Within mBJ, CdInAsS in R3m, No. 160 is found to have a hole effective mass (harmonic mean over directions) of 0.221 mₑ.
Within LDA, CdSn2Br6 in C2/m, No. 12 is found to have a hole effective mass (harmonic mean over directions) of 0.547 mₑ and a max. Γ phonon freq. (computed cell) of 162.9 cm-1.
Ca2ScTaO6 in R-3, No. 148 was studied in r2SCAN, where its hole effective mass (harmonic mean over directions) equals 0.757 mₑ.
LuIn2Ga2N5 in Imm2, No. 44 was studied in BEEF-vdW, where its hole effective mass (harmonic mean over directions) equals 0.612 mₑ.
Within PBEsol, Ba2MnH7 in Cm, No. 8 is found to have a hole effective mass (harmonic mean over directions) of 5.266 mₑ, a G_Hill of 11.54 GPa, a Young's modulus (Voigt–Reuss–Hill average) of 31.62 GPa, a Poisson's ratio ν_H in the Hill approximation of 0.370 and a polycrystalline P-wave velocity of 3.570 km/s.
Within mTASK, Al4S4IClBr2 in P1, No. 1 (remark: doubtful) is found to have a hole effective mass (harmonic mean over directions) of 1.606 mₑ.
Within r2SCAN+D3(BJ)-ATM, MgSc2HfO6 in R3, No. 146 (remark: doubtful) is found to have a hole effective mass (harmonic mean over directions) of 5.682 mₑ.
Within SCAN, Cd2GeTe4 in I-4, No. 82 is found to have a hole effective mass (harmonic mean over directions) of 0.212 mₑ.
Within TPSS, RbH2PO3S in Cm, No. 8 (remark: doubtful) is found to have a hole effective mass (harmonic mean over directions) of 6.407 mₑ.
BaPb5Sr2Ta4O18 in P-6, No. 174 was studied in PBEsol, where its hole effective mass (harmonic mean over directions) equals 1.117 mₑ, its G_Hill equals 27.36 GPa, its Young's modulus (Voigt–Reuss–Hill average) equals 74.53 GPa, its max. Γ phonon freq. (computed cell) equals 796.0 cm-1, its formation energy referenced to the P63/m phases of Ba3SrTa2O9 and Pb3SrTa2O9 equals -6.685 meV atom⁻¹ and its Poisson's ratio ν_H in the Hill approximation equals 0.362.
In4SnO8 in C2/m, No. 12 was studied in PBEsol (remark: doubtful), where its hole effective mass (harmonic mean over directions) equals 2.917 mₑ.
Within TPSS, Lu4Se5S in Pm, No. 6 is found to have a hole effective mass (harmonic mean over directions) of 0.721 mₑ.